Computed values

formula & system & functional & remark & E_bind (> 0 if bound) relative to interstitial F 7.0 Å into amorphous InGaZnO4, E_F at VBM (a-InGaZnO4) [eV] & E_bind (> 0 if bound) relative to interstitial F 7.0 Å into amorphous InGaZnO4, E_F at mid-gap (a-InGaZnO4) [eV] \\
\hline
C_O with an additional F near the a-SiO2/a-InGaZnO4 interface, model 2 & 6.6 Å into the amorphous InGaZnO4 from interface 1 & HSE06 & one site in one model; includes a wider rearrangement of the stack; an unsure charge correction; not checked against measurements & 0.44 & 0.44 \\